DFT results

r2SCAN+rVV10 gives orthorhombic AuMgCsSe$_2$ in Cmme an energy above hull of 0.0 meV/atom, a cohesive energy of 3.49 eV/atom, a density of 5.83 g/cm³ and a formation energy with spin-orbit coupling of -1.120 eV/atom. r2SCAN+rVV10 predicts that monoclinic PdAgTlBr$_5$ in C2/c has a nearest neighbours (Pd–Br) of 2.49 Å, a nearest neighbours (Ag–Br) of 2.62 Å and a nearest neighbours (Tl–Br) of 3.29 Å.